AlCrMgS₄ (#74) / r2SCAN / Néel temperature: 54 K / mean-field estimate of the ordering temperature: 111 K / Weiss temperature: 59 K / energy span of the magnon dispersion: 39 meV / highest magnon speed: 4.1 km/s / smallest spin wave velocity: 1.8 km/s
Fe₄MgNb (#216) / r2SCAN / elastic shear modulus: 88.0 GPa / Young's modulus of elasticity: 219 GPa / negative ratio of transverse to axial strain: 0.25 / volumetric mass density: 6.98 g/cm3 / bulk modulus of elasticity: 144 GPa / universal elastic anisotropy index: 0.17
EuKNaO₅Ta (#129) / r²SCAN shifted to the HSE06 gap / refractive index n (λ → ∞): 1.79 / electronic dielectric constant: 3.22 / refractive index at 589 nm: 1.82 / long-wavelength birefringence: 0.023 / optical birefringence at 589 nm: 0.029 / Abbe value: 35
C4H4BaO6 (P21/c) / r²SCAN with spin–orbit coupling / Eg (r2SCAN+SOC): 5.06 eV